Simulation summary

Calculations on Fe3Pa(BO3)4 [P1] with r²SCAN+U yield a magnetic moment per atom of 0.15 μB per atom.

Calculations on Li3Cr2US6 [C2/m] with r2SCAN yield a magnetic moment per atom of 0.75 μB per atom.

With r2SCAN, we obtain for Na3CrV3Se8 [R-3m] a magnetic moment per atom of 0.53 μB per atom.

Calculations on V(NH3)3F3 [P21/c] with r²SCAN+U+rVV10 yield a magnetic moment per atom of 0.12 μB per atom.

Calculations on Sc5Ga6Al [Immm] with r2SCAN yield a magnetic moment per atom of 0.00 μB per atom.

Calculations on SrCdMnF6 [P42nm] with r²SCAN+U yield a magnetic moment per atom of 0.56 μB per atom.

With r2SCAN, we obtain for Ti4Rh3Zn [P4/mmm] a magnetic moment per atom of 0.00 μB per atom.

With r2SCAN, we obtain for AgIr5S8 [F-43m] a magnetic moment per atom of 0.14 μB per atom.

With r²SCAN+rVV10, we obtain for Rb2RuCl5 [P4/mmm] a magnetic moment per atom of 0.00 μB per atom.

With r²SCAN+U, we obtain for LiPuCl5 [C2/c] a magnetic moment per atom of 0.57 μB per atom.

With r2SCAN, we obtain for Rb3AmF8 [I4/mmm] a magnetic moment per atom of 0.33 μB per atom.

Calculations on Ta4Fe7Si6 [Im-3m] with r2SCAN yield a magnetic moment per atom of 0.00 μB per atom.